DFT results

Crystal & Space group & System & Method & Remark & Result \\
\hline
Ca2MgPd2 & Immm & neutral Mg vacancy, Mg-rich & r²SCAN & - & formation energy E$_{f}$ 1.40 eV \\
monoclinic Bi$_{2}$O$_{3}$ & - & F$_\text{O}$ defect, at (0.28, 0.2, 0.21) on a 4e lattice site & r²SCAN with HSE06 band edges & - & zero-phonon energy for hole capture at a centre of charge -1 2.51 eV; structural relaxation energy after a defect of charge -1 captures a hole 0.68 eV; mean phonon energy ħω for hole capture at q = -1 38 meV; ΔE$_{b}$ (classical, nonradiative hole capture, q = -1) 1.24 eV; luminescence band maximum for radiative capture of a hole by the defect with charge -1 1.84 eV; emission FWHM at 300 K for hole capture in charge state -1 0.48 eV \\
GeTe2 & I-42d & (001) surface, ending in Ge over 2 Te, from the bulk band edges & HSE06 & - & valence band maximum below the vacuum level 5.47 eV \\
hexagonal BiTa$_{7}$O$_{19}$ & P$\bar{6}$c2, #188 & Nd$_\text{Bi}$ defect, growth conditions most conducive to defect formation & r²SCAN with HSE06 band edges & further charges may be stable & defect formation energy with E$_{F}$ halfway between the VBM and CBM 0.03 eV \\
monoclinic CdGeAsP(110) & Cc, #9 & terminated by half a plane of As over Cd, from the bulk band edges & r²SCAN & - & valence band maximum below the vacuum level 4.54 eV \\
GaAl2P3 & Cc & O on P's site, site 4a at 0.38 0.25 0.63 & HSE06 & - & (+/0) defect level above the top of the valence band 1.68 eV; (+/0) defect level below the bottom of the conduction band 0.61 eV; (0/-) defect level above the top of the valence band 1.75 eV; (0/-) defect level below the bottom of the conduction band 0.54 eV \\
monoclinic CoAs$_{2}$ & P2$_{1}$/c, #14 & - & r²SCAN with HSE06 band edges & - & p-type doping limit above the VBM -0.55 eV; depth of the n-type pinning level below E$_{C}$ -0.90 eV \\
orthorhombic In$_{3}$Se$_{2}$(010) & Fdd2, #43 & terminated by half a plane of In over Se & r²SCAN+rVV10 & - & surface formation energy 0.41 J/m^2 \\
YMg2Ni9 & R-3m & neutral Ni vacancy, site 6c at 0 0 0.33, Ni-rich & r²SCAN & - & formation energy E$_{f}$ 0.97 eV \\
monoclinic LuNbO$_{4}$ & P2/c, #13 & Zr$_\text{Lu}$ defect, growth conditions most conducive to defect formation & r²SCAN with HSE06 band edges & further charges may be stable & formation energy (charge +1, Fermi level at VBM) -3.73 eV; formation energy (charge 0, Fermi level at VBM) 0.35 eV \\
rock-salt TiN & - & diffusion of N-site C via N vacancies & r²SCAN & - & energy barrier for three-dimensional migration 4.54 eV; highest solute-jump saddle-point energy E$_{sp}$ 4.54 eV \\
monoclinic P$_{2}$N$_{6}$H$_{10}$S & P2$_{1}$/c, #14 & small electron polaron & r²SCAN+rVV10 & - & E$_{ST}$ 1.17 eV; depth of the level below the bottom of the conduction band 3.63 eV; strain energy of the distorted lattice 2.43 eV \\